Computed values

- ordered In₀.₃₇₅Ga₀.₆₂₅Se₀.₆₂₅S₀.₃₇₅ (P3m1): rev-vdW-DF2 conduction-band effective mass 0.11 m0
- CaCd2S3 (C2/m): DFT-LDA conduction-band effective mass 0.41 m0
- Mg₃Pb₃S₂Se₄ (Cm): SevenNet-l3i5 (machine-learned potential) (remark: without LO-TO splitting) top zone-centre optical mode 306 1/cm
- C16H30Si2 (P-1), at 1 GPa: HSE06+D3(BJ) (remark: without LO-TO splitting) top zone-centre optical mode 3174 1/cm
- ordered Mg₀.₄Hg₀.₆Se₀.₂S₀.₂Te₀.₆ (C222₁), fixed Mg₂Cd₃SeSTe₃ cell: r²SCAN average nearest-neighbour interatomic distance 2.686 Å, avg. NN distance at the Hg site (4 neighbors) 2.701 Å
- PbSi₂ (P3m1): GGA-PBEsol ΔE_f 0.36 eV atom⁻¹
- Al₃Ni₃Ru₂Si₂ (Amm2), under biaxial strain of +3% in the (001) plane, other dimensions fixed: GGA-PBEsol DOS near E_F (about ±0.2 eV) 0.334 states/eV per atom, energy relative to the unstrained structure 30.63 meV/atom, average in-plane stress (tensile positive) 12.63 GPa
- FePt2Ag (P4/mmm): r²SCAN theoretical bandgap 0.00 eV
- CuBiO2 (P21/m), -2.25% biaxial strain in the (001) plane: GW (G0W0 from PBE) theoretical direct band gap 1.545 eV
- Pb5CdSeTe5 (P3m1), -1.6% biaxial strain in the (0001) plane: GFN1-xTB (tight binding) energy relative to the unstrained structure 2.883 meV/atom, average in-plane stress (tensile positive) -1.010 GPa
- SnCu₄Pd (F4̄3m): WC theoretical bandgap 0.00 eV
- Bi₂MgO₄ (C2/m), at a pressure of 1.5 GPa: GAM theoretical direct band gap 2.319 eV
- Sc2MnCuGa4 (Amm2): PBEsol+DMFT highest long-lived on-site d-electron moment in the paramagnetic (PM) phase 2.438 Bohr magnetons, maximum equal-time d-shell moment 2.888 Bohr magnetons
- Al₅N₂As₂Sb (R3m): PET-OMAD-S (machine-learned potential) (remark: without LO-TO splitting) top zone-centre optical mode 690 1/cm
- GaCuHf (Pnma), fixed HfCuSi cell: rSCAN DOS near E_F (about ±0.4 eV) 0.495 states/eV per atom
- Ga₃PdCa₃Ge₂ (P6̄2m), +1% (0001) biaxial strain: r²SCAN atomic volume 20.6 Å^3/atom